Calculated properties

r2SCAN+rVV10 predicts that rhombohedral Sc3CuC (R-3c) has an EFG asymmetry parameter η at Sc of 0.04 and a scandium-45 quadrupole coupling constant (QCC) of 50.06 MHz.